crystal	space group	system	functional	result
RuCaBa2Sb3	P2_1/m	-	r2SCAN meta-GGA	calculated density 5.40 g cm⁻³; energy relative to competing phases 87 meV per atom; energy of cohesion 3.81 eV per atom; Fermi-level density of states 0.27 per eV per atom
C15 Os2Ce	-	-	r2SCAN meta-GGA	calculated density 15.81 g cm⁻³; energy relative to competing phases 14 meV per atom; energy of cohesion 6.96 eV per atom; Fermi-level density of states 0.90 per eV per atom
Sr2MgO6S	P2_1	-	r2SCAN meta-GGA	calculated density 3.93 g cm⁻³; energy relative to competing phases 141 meV per atom; energy of cohesion 5.03 eV per atom
Pt2TeO6	P31m	-	r2SCAN meta-GGA	calculated density 9.00 g cm⁻³; energy relative to competing phases 139 meV per atom; energy of cohesion 4.04 eV per atom
CoMn2GeN	P4/mmm	-	r2SCAN meta-GGA	calculated density 7.01 g cm⁻³; energy relative to competing phases 172 meV per atom; energy of cohesion 4.19 eV per atom; Fermi-level density of states 0.51 per eV per atom
CdTiRbAs2	Pnma	-	r2SCAN meta-GGA	calculated density 4.96 g cm⁻³; energy relative to competing phases 175 meV per atom; energy of cohesion 3.02 eV per atom; Fermi-level density of states 0.42 per eV per atom
CoBiSrSbO6	P-1	-	r2SCAN+U	calculated density 7.47 g cm⁻³; energy relative to competing phases 24 meV per atom
Co3LaSr2O8	Pbcm	-	r2SCAN+U	calculated density 5.89 g cm⁻³; energy relative to competing phases 29 meV per atom; Fermi-level density of states 0.07 per eV per atom
BiRhScLi	F-43m	-	DFT (PBEsol)	calculated density 8.83 g cm⁻³; energy relative to competing phases 34 meV per atom
VSnGa2O4	P3	-	r2SCAN+U+rVV10	calculated density 6.01 g cm⁻³; energy relative to competing phases 87 meV per atom; Fermi-level density of states 0.07 per eV per atom
Fe4Y3B4H2	I4/mmm	-	r2SCAN meta-GGA	calculated density 5.76 g cm⁻³; energy relative to competing phases 31 meV per atom; energy of cohesion 5.10 eV per atom; Fermi-level density of states 0.36 per eV per atom
Mn4Nb2Si5	Ibam	-	DFT (PBEsol)	calculated density 6.62 g cm⁻³; Fermi-level density of states 0.65 per eV per atom
Zn2PtPd	P4/mmm	-	r2SCAN meta-GGA	calculated density 12.79 g cm⁻³; energy relative to competing phases 7 meV per atom; energy of cohesion 3.80 eV per atom; Fermi-level density of states 0.21 per eV per atom
NbLaF7	P2_1/c	-	r2SCAN+rVV10	calculated density 5.09 g cm⁻³; energy of cohesion 5.67 eV per atom
Ga2CaSi2	P-3m1	NSP calculation	r2SCAN meta-GGA	calculated density 3.74 g cm⁻³; energy of cohesion 3.68 eV per atom; Fermi-level density of states 0.152 per eV per atom
CoSr2Se4	P2_1/c	-	r2SCAN meta-GGA	calculated density 4.96 g cm⁻³; energy of cohesion 4.02 eV per atom; Fermi-level density of states 0.194 per eV per atom